| compound | method | remark | result | observed |
|---|---|---|---|---|
| Pd (111) on wurtzite-structured ZnO (11−20) | r2SCAN+rVV10 with HSE06 band edges | - | Ec − EF at the interface 0.57 eV | Pd on ZnO: Schottky barrier for electrons = 0.65 eV (n-type) |
| bilayer with phosphorene on top of PtSe2 | r2SCAN+rVV10 with HSE06 band edges | this method failed a lab check: barrier for holes | valence band discontinuity ΔEv (positive if higher in PtSe2) -0.416 eV | - |
| NiAl (110) on Al2O3 (01−12) (corundum type) | r2SCAN+rVV10 | this method failed a lab check: a work of adhesion's change between two substrates | ideal work of separation (W_sep) 1.20 J m⁻²; interfacial work of adhesion (bounded above by 2γ of the metal) 1.20 J m⁻²; Young contact angle θY 113 deg | - |
| Pd(001) on Ti-ended Ti3AlC2(0001) (312 MAX structure) | r2SCAN+rVV10 | this method failed its lab check | ideal work of separation (W_sep) 5.79 J m⁻²; interfacial work of adhesion (bounded above by 2γ of the metal) 4.20 J m⁻²; Young contact angle θY 0 deg | - |